Calculated properties

r2SCAN+rVV10 run on cubic copper nitride, Pd_Cu defect, site fraction 1/24 finished: theoretical E_LUMO − E_HOMO = 0.000 eV
LDA run on scrutinyite (lead dioxide), In_Pb defect, site fraction 1/8 finished: theoretical E_LUMO − E_HOMO = 0.000 eV
HSE06 run on MoS3Te5W3 (P1, No. 1), neutral V_W defect (site 1 of 3), supercell size: 24 atoms finished: theoretical E_LUMO − E_HOMO = 0.000 eV
LDA run on AlN3ScY (P3m1, No. 156), Zn_Al defect (site 1 of 2), site fraction 1/8 finished: theoretical E_LUMO − E_HOMO = 0.000 eV
DD-r2SCANH run on copper zinc silicon sulfide (Cu2ZnSiS4) (Pmn21, No. 31), I_S defect (site 1 of 3), 3.12% I-doped finished: theoretical E_LUMO − E_HOMO = 1.371 eV, total spin moment per cell = 1 Bohr magnetons, largest atomic spin magnetic moment = 0.263 Bohr magnetons
r2SCAN+D3(BJ)-ATM run on Al3B5N5P3 (Cm, No. 8), neutral V_B defect (site 1 of 5), supercell size: 32 atoms finished: theoretical E_LUMO − E_HOMO = 0.000 eV
PBEsol run on As2In3P (Pm, No. 6), Fe_In defect (site 3 of 6), 4.17% Fe-doped (remark: doubtful: the moment doesn't fit the electron count, so bands are partly filled on this k-mesh) finished: theoretical E_LUMO − E_HOMO = 0.000 eV
HSE06+D3(BJ) run on Sb4Se3 (R-3m, No. 166), neutral O_i defect, supercell size: 28 atoms finished: theoretical E_LUMO − E_HOMO = 0.018 eV
HSE06 run on Br6Cs2Po (Fm-3m, No. 225), neutral V_Br defect, supercell size: 36 atoms finished: theoretical E_LUMO − E_HOMO = 1.418 eV, total spin moment per cell = 1 Bohr magnetons, largest atomic spin magnetic moment = 0.371 Bohr magnetons
optPBE-vdW run on antiperovskite InNTi3, Rh_Ti defect, site fraction 1/24 finished: theoretical E_LUMO − E_HOMO = 0.000 eV
LDA run on SnMoSe4, Te substituting for Se (next to 2 Mo and 1 Sn) in a sheet, 1 in 24 finished: theoretical E_LUMO − E_HOMO = 0.000 eV
r2SCAN50 run on Sr4Hf3ZrO12 (P-1), As substituting for O (site 6 of 6), 1 in 24 finished: theoretical E_LUMO − E_HOMO = 4.279 eV, total spin moment per cell = 1 Bohr magnetons, largest atomic spin magnetic moment = 0.474 Bohr magnetons
r2SCAN run on zincblende GeSi, Ni_Si defect, site fraction 1/27 finished: theoretical E_LUMO − E_HOMO = 0.000 eV
HISS+SOC run on antiperovskite Sr3SnO (Pm-3m) finished: theoretical E_LUMO − E_HOMO = 0.170 eV
rVV10 run on Cl2CrF (Immm, No. 71), Se_Cl defect, site fraction 1/16 finished: theoretical E_LUMO − E_HOMO = 0.523 eV
OFR2 run on gray As (R-3m), Si substituting for As, 1 in 54 finished: theoretical E_LUMO − E_HOMO = 0.000 eV
HSE06 run on Al3As5Ga2 (C2, No. 5), neutral As_Al defect (site 2 of 2), supercell size: 40 atoms finished: theoretical E_LUMO − E_HOMO = 0.909 eV
PBEsol run on MgVO2 (C2/m), neutral Li interstitial, 32-atom cell (remark: doubtful: the cell isn't fully relaxed) finished: theoretical E_LUMO − E_HOMO = 0.000 eV
HSE06 run on BiHInRb (R3m, No. 160), neutral Bi_In defect, supercell size: 32 atoms finished: theoretical E_LUMO − E_HOMO = 0.000 eV
HSE06 run on Cd2HgSe4Zn (P-4m2, No. 115), neutral V_Zn defect, supercell size: 32 atoms finished: theoretical E_LUMO − E_HOMO = 0.000 eV
B3PW91 run on Hf3S7Se3Sn2 (P3m1, No. 156), P_Se defect (site 3 of 3), site fraction 1/9 finished: theoretical E_LUMO − E_HOMO = 0.000 eV
OFR2 run on In4NP3 (Pmm2, No. 25) finished: theoretical E_LUMO − E_HOMO = 0.000 eV
HSE06 run on InAl7P4As4 (Pm), neutral P vacancy (site 4 of 4), 32-atom cell finished: theoretical E_LUMO − E_HOMO = 0.000 eV
WC run on SrMnF5 (C2/c), S substituting for F (site 1 of 3), 1 in 20 (remark: not the ground state) finished: theoretical E_LUMO − E_HOMO = 0.303 eV
DD-RSH-CAM run on wolframite-type MgMoO4 (P2/c), Zn substituting for Mo, 1 in 4 finished: theoretical E_LUMO − E_HOMO = 3.089 eV, total spin moment per cell = 4 Bohr magnetons, largest atomic spin magnetic moment = 0.911 Bohr magnetons
SCAN+rVV10 run on AuSbSnTe3 (P21/m, No. 11), Bi_Te defect (next to 3 Au, 1 Sb and 2 Sn), site fraction 1/12 finished: theoretical E_LUMO − E_HOMO = 0.000 eV
HSE06 run on hexagonal-diamond germanium, Br_Ge defect, site fraction 1/48 finished: theoretical E_LUMO − E_HOMO = 0.000 eV
HSE06 run on KO8S2V (R-3, No. 148), neutral S_i defect, supercell size: 36 atoms finished: theoretical E_LUMO − E_HOMO = 1.790 eV, total spin moment per cell = 6 Bohr magnetons, largest atomic spin magnetic moment = 1.663 Bohr magnetons
HSE12 run on perovskite CuSeO3 (Pnma), Te substituting for Se, 12.5% Te finished: theoretical E_LUMO − E_HOMO = 3.800 eV, total spin moment per cell = 8 Bohr magnetons, largest atomic spin magnetic moment = 0.783 Bohr magnetons
GW (G₀W₀@r2SCAN) run on wurtz-stannite AgCd2GaS4, C_S defect (site 1 of 3), site fraction 1/16 finished: theoretical E_LUMO − E_HOMO = 0.896 eV
PBEsol run on Pb7SSe4Te2 (I4mm, No. 107), neutral V_Pb defect (site 3 of 7), supercell size: 28 atoms finished: theoretical E_LUMO − E_HOMO = 0.000 eV
HSE06 run on Ga3AlP4 (P-1), neutral Ga vacancy (site 3 of 3), 32-atom cell (remark: doubtful: a missing or small moment may come from starting with too little spin, or none) finished: theoretical E_LUMO − E_HOMO = 0.000 eV, total spin moment per cell = 0.000 Bohr magnetons, largest atomic spin magnetic moment = 0.000 Bohr magnetons